formula; space group; case; theory; closest cadmium–oxygen distance, charge state -2 [Å]; displacement of Cd from the lattice site in charge state -2 [Å]; closest cadmium–oxygen distance, charge state -4 [Å]; displacement of Cd from the lattice site in charge state -4 [Å]
HfSiO4; I41/amd; Cd on Si's site; HSE06; 1.95; 0.45; 2.08; 0.84